First-principles data

BaNb2O3(AsO4)2 [R-3m] by DFT (r2SCAN) → mean net atomic charge of Ba from Bader analysis 1.70 e, mean net atomic charge of Nb from Bader analysis 2.98 e, mean net atomic charge of As from Bader analysis 2.88 e, mean net atomic charge of O from Bader analysis -1.22 e